La2ZnCoO6 (R-3) / r2SCAN+U / electron effective mass: 1.40 m_0
K2Cd2Si2O7 (P-31m, trigonal) / DFT (r2SCAN) / electron effective mass: 0.42 m_0
PbV2Cl6 (P-31m, trigonal) / r2SCAN+U+rVV10 / electron effective mass: 1.30 m_0
BaCu2SiSe3S (P1, triclinic) / r2SCAN+rVV10 / electron effective mass: 0.44 m_0
LiCa2NSe (P4/mmm, tetragonal) / DFT (r2SCAN) / electron effective mass: 0.42 m_0
Fr2PdPo2 (Immm) / r2SCAN+rVV10 / electron effective mass: 0.52 m_0
TlPd2Se3 (P-3m1) / DFT (r2SCAN) / electron effective mass: 0.32 m_0
Sr2LuOsO6 (P21/c) / DFT (r2SCAN) / electron effective mass: 0.88 m_0
CsTlVCl6 (C2) / r2SCAN+U+rVV10 / electron effective mass: 8.10 m_0
Ga2HfCl4F2 (C2/m) / r2SCAN+rVV10 / electron effective mass: 1.90 m_0
C26H26N2O3S (P1) / r2SCAN+rVV10 / electron effective mass: 12.00 m_0
Sr2ZnTiS5 (Cmc21, orthorhombic) / DFT (r2SCAN) / electron effective mass: 0.93 m_0
C10H14O5 (P-1, triclinic) / r2SCAN+rVV10 / electron effective mass: 3.70 m_0
BaSi2P2 (P42mc, tetragonal) / DFT (r2SCAN) / electron effective mass: 0.57 m_0
CaRhIO6 (P-31c, trigonal) / DFT (r2SCAN) / electron effective mass: 1.20 m_0
C20H30Se (C2, monoclinic) / r2SCAN+rVV10 / electron effective mass: 2.20 m_0
BaLaGaO4 (P212121) / DFT (r2SCAN) / electron effective mass: 1.10 m_0
Li2Tl2SeS3 (C2, monoclinic) / DFT (r2SCAN) / electron effective mass: 0.30 m_0
NbBr3F6 (P-1, triclinic) / r2SCAN+rVV10 / electron effective mass: 4.10 m_0
KTeOF3 (P21, monoclinic) / DFT (r2SCAN) / electron effective mass: 2.90 m_0
MgTaF6 (P-1, triclinic) / DFT (r2SCAN) / electron effective mass: 33.00 m_0
RbBe2Br5 (C2, monoclinic) / r2SCAN+rVV10 / electron effective mass: 0.38 m_0
Ca[B(OH)4]2·2H2O (P2/c, monoclinic) / r2SCAN+rVV10 / electron effective mass: 0.56 m_0
Bi4CdSe7 (P-3m1, trigonal) / r2SCAN+rVV10 / electron effective mass: 0.18 m_0